Simulation summary

vanadium phosphorus trisulfide (VPS3) (C2/m); r²SCAN; volumetric mass density: 2.92 g/cm3; formation energy with respect to competing phases: -45 meV/atom; cohesive energy per atom: 4.17 eV per atom
Co2K5F12 (C2/m), transition: Curie; r²SCAN+U fit to orders; Curie-Weiss temperature from energy mapping: -5 K
ReSnCl6 (R3); r²SCAN; largest site-resolved magnetic moment: 1.74 μB; volume magnetization μ_0M: 0.00 T; E(lowest non-FM order) − E(FM): -16 meV per magnetic atom
CsCdP (P63/mmc); r²SCAN; magnetization M: 0.00 μ_B/atom